DFT results

unsupported (112) nanosheet comprising 8 cationic layers of t-ZrO$_{2}$ (P42/nmc), top and bottom surfaces each with 3 NH$_{3}$ added per 37 Å², Miller indices of the 3.6 × 3.6 × 5.2 Å cell / r2SCAN+rVV10 (remark: not checked against measurements; the bare film is only metastable; it may have no barrier to the lower form; only metastable) / total-energy change on adsorption per NH$_{3}$ added to the pristine slab (negative if stabilizing): -1.146 eV
a free-standing (100) film of 6 cation layers cut from polar orthorhombic (Pca21) Hf0.5Zr0.5O2, polar axis c, Hf and Zr in alternate planes, with 1 HF taken up on each face per 26 Å² cell / one-shot HSE06 on r2SCAN+rVV10 orbitals and geometries (remark: not checked against measurements; the bare film is only metastable) / total-energy change on adsorption per HF added to the pristine slab (negative if stabilizing): -2.172 eV
a free-standing (001) film of 6 cation layers cut from θ (C2/m) Al2O3, indexed on a 11.8 × 2.9 × 5.6 Å cell, 2×1 cell, with 2 H2O taken up on each face per 34 Å² cell / LDA on r2SCAN+rVV10 geometries (remark: the same calculation in r2SCAN+rVV10 missed its lab check) / total-energy change on adsorption per H$_{2}$O added to the pristine slab (negative if stabilizing): -2.788 eV
Pca2_1 HfO$_{2}$ (011) slab in vacuum (8 cation layers), polarized along c, with F⁻ adsorbates on the positive surface and fluorine substituted for oxygen on the negative, each at a coverage of 1 per 37 Å² / HSE06 on r2SCAN+rVV10 geometries (remark: not checked against measurements; the bare film is only metastable) / ΔE$_{rxn}$ per surface charge pair for bare slab + HF → modified slab + H$_{2}$O: -3.787 eV / ionisation energy change ΔIE from the bare film (bulk band-edge reference, two-face average): 1.41 eV